First-principles data

Formula & Space group & Method & Result \\
\hline
orthorhombic LaNi$_2$Al$_{10}$ & Cmcm, no. 63 & r2SCAN meta-GGA & interband imaginary permittivity ε″ at 0.5 eV 147; interband imaginary permittivity ε″ at 0.75 eV 81; interband imaginary permittivity ε″ at 1 eV 60; interband imaginary permittivity ε″ at 1.25 eV 46; interband imaginary permittivity ε″ at 1.5 eV 38; interband imaginary permittivity ε″ at 2 eV 28 \\
orthorhombic BaAg$_3$Ga & Fmm2, no. 42 & r2SCAN meta-GGA & unscreened Drude plasma frequency ħω_p 3.49 eV; minimum principal-axis bare plasma energy ħω_p,min 3.23 eV; lowest plasmon energy 7.95 eV; localized surface plasmon resonance quality factor −ε$_1$/ε$_2$ at 633 nm 0.63; solar absorptance at zero transmittance 36 %; luminous transmittance of a 10 nm thick film 30 % \\
orthorhombic CaAuSn$_2$ & Cmcm, no. 63 & r2SCAN meta-GGA & number of electrons in occupied 5d states per Au atom 9.6; E$_F$-referenced center of mass of the occupied Au 5d partial DOS -5.40 eV; number of electrons in occupied 5s states per Sn atom 1.7; E$_F$-referenced center of mass of the occupied Sn 5s partial DOS -7.47 eV; number of electrons in occupied 5p states per Sn atom 3.0; E$_F$-referenced center of mass of the occupied Sn 5p partial DOS -3.23 eV \\
monoclinic K$_2$Ag$_2$NpSe$_4$ & C2/m, no. 12 & r2SCAN+rVV10 & electron effective mass m$_n$* (density of states) 6.9 m_0; N$_c$ at room temperature 4.6e+20 per cm³; energy separation to the next conduction band of the same spin 0.00 eV; hole effective mass 1.1 m_0; m*$_{DOS}$,h 2.1 m_0; valence band effective density of states N$_v$ at room temperature 7.7e+19 per cm³ \\
Eu2H2IBr & P4mm & r2SCAN+rVV10 & E above hull 5 meV atom⁻¹; atomisation energy per atom 3.53 eV per atom; volumetric mass density 6.36 g/cm³; formation energy with SOC -1.455 eV per atom \\
Fe1 Mo1 O8 Sr4 & C2/m & r2SCAN+U & m$_h$* along b 4.2 m_0; hole effective mass along [10−1] 6.0 m_0; hole effective mass along [101] 41 m_0 \\
tetragonal Ti$_{12}$IrIn$_3$ & P4/mmm, no. 123 & r2SCAN meta-GGA & net spin moment with SOC 14.26 μB per formula unit \\
FePCl8 & Pbcm & r2SCAN+U+rVV10 & m$_e$* 34.00 m_0 \\
orthorhombic CeNi$_4$Si & Cmmm, no. 65 & r2SCAN meta-GGA & interband imaginary permittivity ε″ at 3 eV 13; interband imaginary permittivity ε″ at 5 eV 6.2 \\
tetragonal Ag$_2$GaSn & P4/mmm, no. 123 & r2SCAN meta-GGA & average QTAIM charge of Ag -0.10 e; average QTAIM charge of Ga 0.05 e; average QTAIM charge of Sn 0.14 e \\
orthorhombic CaFe$_2$B$_6$ & Immm, no. 71 & r2SCAN meta-GGA & number of electrons in occupied 3d states per Fe atom 6.7; E$_F$-referenced center of mass of the occupied Fe 3d partial DOS -2.96 eV; number of electrons in occupied 2p states per B atom 2.6; E$_F$-referenced center of mass of the occupied B 2p partial DOS -5.15 eV \\
tetragonal KCuFeS$_2$ & I-4m2, no. 119 & r2SCAN meta-GGA & largest on-site spin moment (sphere-integrated) 3.09 Bohr magnetons \\